DFT results

orthorhombic Ga1 Si3 Sr4 (No. 38), spin-orbit: if heavy by anisotropic Eliashberg theory in r2SCAN → superconducting temperature by anisotropic Eliashberg theory in r2SCAN, with any correction for spin-orbit coupling 0.0 K